First-principles data

formula	case	method	shortest bond from adsorbate N to surface Ge [Å]	largest change in C-N bond length on adsorption [Å]	largest change in C-H bond length on adsorption [Å]
HNMe2 adsorbed on bare Ge(100), with buckled dimers (p(2×2))	coverage 0.78 per nm², intact	r²SCAN+rVV10	2.10	0.025	-0.011